Task: estimate the DFT (r2SCAN) result for Sc2Ga5Al (Pbam).
Answer: reflectance (450 nm) 70 %, reflectance (550 nm) 70 %, reflectance (633 nm) 65 % and reflectance (650 nm) 65 %

Q: What does r²SCAN+rVV10 shifted to the HSE06 gap give for Ca$_{5}$TeSe$_{4}$ (I4/m)?
A: The onset of direct absorption at 1 per μm is 3.57 eV, the calculated onset above band gap is 0.80 eV, the onset of direct absorption at 10 per μm is 3.91 eV, the direct absorption at 589 nm is 0.00 per μm and the efficiency of an ideal solar cell 0.5 μm thick by direct absorption is 1.1 %.

Q: What does DFT (r2SCAN) give for Ni14CuAl (Amm2)?
A: The resistivity times mean free path along worst axis is 10.2 ×10⁻¹⁶ Ω m² and the spin polarisation of current is 54 %.

Task: estimate the DFT (r2SCAN) result for indium (R$\bar{3}$m).
Answer: colour CIELAB (L*) 97, colour CIELAB (a*) 0.00, colour CIELAB (b*) 0.00 and colour CIELAB (C*) 0.00

Task: estimate the r²SCAN+rVV10 shifted to the HSE06 gap result for MgCdIn$_{2}$Cl$_{6}$ (P4mm).
Answer: onset of direct absorption at 1 per μm 4.33 eV, calculated onset above band gap 0.89 eV, onset of direct absorption at 10 per μm 4.62 eV, direct absorption at 589 nm 0.00 per μm and efficiency of an ideal solar cell 0.5 μm thick by direct absorption 0.0 %

Q: What does r²SCAN+rVV10 give for Rb$_{3}$Na$_{2}$AuP$_{2}$ (P6$_{3}$/mmc)?
A: The energy above hull is 40 meV/atom, the cohesive energy is 2.41 eV/atom, the density is 3.78 g/cm³ and the formation energy with spin-orbit coupling is -0.451 eV/atom.

Q: What does DFT (r2SCAN) give for Mg$_{2}$Ir$_{3}$PtSi$_{4}$ (P$\bar{4}$m2)?
A: The reflectance (450 nm) is 58 %, the reflectance (550 nm) is 53 %, the reflectance (633 nm) is 56 % and the reflectance (650 nm) is 57 %.

Task: estimate the DFT (r2SCAN) result for AuIn (Cmcm).
Answer: plasma frequency 7.47 eV, rms Fermi velocity 12.6 ×10⁵ m/s, resistivity times mean free path 11.5 ×10⁻¹⁶ Ω m², lowest plasma frequency 6.93 eV, highest plasma frequency 8.16 eV and resistivity times mean free path along best axis 9.91 ×10⁻¹⁶ Ω m²